Simulation summary

Crystal  Space group  Case  Functional  Remark  Result
monoclinic ZrO$_{2}$  P2$_{1}$/c  nickel atom occupying a zirconium lattice site (Ni$_\text{Zr}$), at the chemical-potential limit giving the lowest formation energy, Δμ(Ni) = -1.31 eV, Δμ(Zr) = -9.04 eV (elemental references)  r2SCAN with HSE06 band edges  not checked against measurements  defect formation energy of the +2 charge state for E$_{F}$ at the valence band edge 1.06 eV; defect formation energy of the +1 charge state for E$_{F}$ at the valence band edge 2.31 eV; defect formation energy of the 0 charge state for E$_{F}$ at the valence band edge 2.85 eV; defect formation energy of the -1 charge state for E$_{F}$ at the valence band edge 4.38 eV; defect formation energy of the -2 charge state for E$_{F}$ at the valence band edge 6.26 eV; defect formation energy of the -3 charge state for E$_{F}$ at the valence band edge 11.14 eV
zinc-blende InP  -  fluorine in an interstitial position (F$_\text{i}$), optimal growth conditions for doping, F at -3.55 eV on a chemical-potential scale where the pure element is 0  r2SCAN+rVV10 with HSE06 band edges  a lower state may be missing; not checked against measurements  defect formation energy of the +1 charge state for E$_{F}$ at the valence band edge 1.35 eV; defect formation energy of the -1 charge state for E$_{F}$ at the valence band edge 1.65 eV; defect formation energy at mid-gap 0.94 eV
α-Si3N4  P31c  Au on Si's site, on the 6c site with 4 N neighbours at a mean 1.74 Å, in the growth that favours it most, with chemical potentials relative to the elements of 0 eV for Au and -1.6 eV for Si  r2SCAN with HSE06 band edges  an unsure finite-size correction; not checked against measurements  defect formation energy of the -3 charge state for E$_{F}$ at the valence band edge 17.22 eV
2H-WSe$_{2}$  -  zirconium atom occupying a tungsten lattice site (Zr$_\text{W}$), at the chemical-potential limit giving the lowest formation energy, Δμ(Zr) = -2.88 eV, Δμ(W) = 0 eV (elemental references)  r2SCAN+rVV10 with HSE06 band edges  a lower state may be missing; not checked against measurements  defect formation energy of the 0 charge state for E$_{F}$ at the valence band edge 1.56 eV